r2SCAN+rVV10 gives a neutral Cd-on-Te antisite in Cd3S2Te (P3m1) (24-atom cell) (remark: doubtful) a net spin moment of the cell of 0.000 μB.
DFT (PBEsol) gives a neutral missing Au atom (v_Au) in AuLi₇N₂ (Cmmm) (40 atoms/cell) (remark: doubtful) a net spin moment of the cell of 0.481 μB and a largest spin moment on one atom of 0.014 μB.
DFT (PBEsol) gives a Pd dopant on a Ge site (Pd_Ge) in eulytite-type Bi₄Ge₃O₁₂ (on 1 of 6 sublattice sites) a net spin moment of the cell of 2 μB and a largest spin moment on one atom of 0.650 μB.
DFT (PBEsol) gives a neutral F vacancy (next to 1 Li, 1 Na and 2 Y) in NaLiY2F8 (Cmcm) (24-atom cell) a net spin moment of the cell of 1 μB and a largest spin moment on one atom of 0.080 μB.
HISS predicts that an In dopant on a W site (In_W) in trirutile O₆V₂W (on 1 of 4 sublattice sites) has a net spin moment of the cell of 13 μB and a largest spin moment on one atom of 1.638 μB.
optB88-vdW gives a Co dopant on a Ni site (Co_Ni) (site 2 of 3) in Ba₆Ni₅O₁₅ (R32) (on 1 of 5 sublattice sites) a net spin moment of the cell of 3 μB and a largest spin moment on one atom of 1.620 μB.
r2SCAN-L predicts that a neutral missing O atom (v_O) (site 3 of 4) in MgNiO₇P₂ (C2) (33 atoms/cell) has a net spin moment of the cell of 6 μB and a largest spin moment on one atom of 1.695 μB.
DFT (PBEsol) gives a neutral C-on-Cl antisite in a sheet of CoC4N2H4Cl2 (26-atom cell) a net spin moment of the cell of 3 μB and a largest spin moment on one atom of 1.164 μB.
MS0 gives a neutral Al vacancy (site 2 of 3) in GaAl3N4 (P-1) (32-atom cell) a net spin moment of the cell of 3 μB and a largest spin moment on one atom of 0.368 μB.
DFT (LDA) gives a neutral missing Ge atom (v_Ge) (site 2 of 6) in Ge₁₁Si (P1) (36 atoms/cell) a net spin moment of the cell of 0.083 μB and a largest spin moment on one atom of 0.018 μB.
DFT (r2SCAN) gives Ir substituting for Be in orthorhombic BeSiN2 (Pna21) (1 in 8) a net spin moment of the cell of 3 μB and a largest spin moment on one atom of 1.374 μB.
DFT (r2SCAN) predicts that an In dopant on a Ge site (In_Ge) (site 1 of 2) in ordered Sn₀.₀₆₂₅Ge₀.₁₂₅Si₀.₈₁₂₅ (P-42m) (on 1 of 4 sublattice sites) (remark: doubtful) has a net spin moment of the cell of 0.260 μB and a largest spin moment on one atom of 0.025 μB.
DFT (PBEsol) predicts that a P dopant on an O site (P_O) in AcHO (R-3m) (on 1 of 8 sublattice sites) has a net spin moment of the cell of 1 μB and a largest spin moment on one atom of 0.420 μB.
TM predicts that a W dopant on an In site (W_In) in cubic InN (on 1 of 27 sublattice sites) (remark: doubtful) has a net spin moment of the cell of 0.056 μB and a largest spin moment on one atom of 0.021 μB.
HLE16 predicts that a Cd dopant on a Tl site (Cd_Tl) in Cl₂CsTl (R3m) (doped with 14.3% cadmium) has a net spin moment of the cell of 0.991 μB and a largest spin moment on one atom of 0.421 μB.
DFT (r2SCAN) predicts that a neutral Kr interstitial (Krᵢ) in Br₂CoH₄O₂ (C2/m) (27 atoms/cell) has a net spin moment of the cell of 9 μB and a largest spin moment on one atom of 2.620 μB.